Simulation summary

Crystal; Symmetry; Case; Functional; Remark; Formation energy relative to the most stable Ge site in the extreme Mo-rich limit, where a native defect has zero formation energy [eV]; Formation energy relative to the most stable Ge site in the extreme Si-rich limit, where a native defect has zero formation energy [eV]; Formation energy above that of the most favorable Ge site, for chemical potentials at the middle of their allowed range [eV]
Mo3Si; Pm-3n; Ge on Si's site; PBEsol; not checked against measurements; 0.00; 0.00; 0.00